Simulation summary

| formula | space group | system | functional | remark | E_f [eV per atom] | observed |
|---|---|---|---|---|---|---|
| half-Heusler CdCuSb | - | - | PET-OMat-S (machine-learned potential) | - | 0.00 | - |
| RbAgSeTe2 | C2/c | - | PET-OMat-S (machine-learned potential) | - | -0.40 | - |
| Na2PdClBr3 | Amm2 | - | r2SCAN meta-GGA | - | -1.32 | - |
| In2Al5P3Bi4 | R3m | - | r2SCAN+D3(BJ) | - | -0.12 | - |
| CaCd3F4Cl4 | Pm | - | SevenNet-0+D3(BJ) (machine-learned potential) | - | -2.11 | - |
| vanadium molybdenum phosphide (VMoP2) | Pmm2 | superlattice, 1/1 stacking | OFR2 | doubtful: it includes the strain energy of another functional's geometry | -0.77 | - |
| AlInSbBi | Pmm2 | - | GGA-PBEsol | - | 0.00 | - |
| Cs2Nb2TeSSe4 | P1 | - | HSE06 hybrid DFT | - | -1.01 | - |
| Mg2CdSnTe4 | P2/m | - | SevenNet-0 (machine-learned potential) | - | -0.57 | - |
| In3Al2Ga2SbAs6 | Cm | - | N12 | - | -0.20 | - |
| potassium calcium tin oxide (K2CaSnO4) | P2/m | - | GGA-PBEsol | - | -2.01 | - |
| scandium hafnium oxide (Sc2HfO5) | C2/c | - | GGA-PBEsol | - | -3.56 | - |
| calcium iridium silicide (Ca2Ir3Si) | R-3m | - | HSE06 hybrid DFT | - | -0.66 | - |
| ScSnSbTe4 | R3m | - | rev-vdW-DF2 | - | -0.56 | - |
| barium tin sulfide (BaSn2S3) | I4/mmm | - | DFT-LDA | - | -1.04 | - |
| hafnium tungsten titanium silicide (Hf2WTiSi4) | Pmm2 | - | r2SCAN+SOC | doubtful: it includes the strain energy of another functional's geometry | -0.29 | - |
| elpasolite Cs2KScCl6 | Fm-3m | - | DFT-LDA | doubtful: it includes the strain energy of another functional's geometry | -2.28 | - |
| Ru-Mo-Al compound Ru3Mo3Al2 | R32 | - | HSE06 hybrid DFT | - | -0.25 | - |
| Ag2CdGeS2Te2 | C2 | - | DFT-LDA | - | -0.24 | - |
| La-Lu-Sc-Au compound LaLuScAu3 | I4/mmm | - | r2SCAN+SOC | doubtful: it includes the strain energy of another functional's geometry | -0.90 | - |
| As2S3 | Pnma | - | r2SCAN+D3(BJ)-ATM | - | -0.19 | As2S3 (orpiment, P21/c): formation enthalpy = -88.7 kJ/mol (single crystal, 298 K) |
| K2LiYI6 | R3 | - | PET-MAD-S 1.6 (machine-learned potential) | - | -1.76 | - |
| Ti-Pd-Zn compound TiPd2Zn3 | P4mm | - | HSE06 hybrid DFT | - | -0.50 | - |
| magnesium copper telluride (MgCu2Te2) | R-3m | - | PET-OMAD-S (machine-learned potential) | - | -0.30 | - |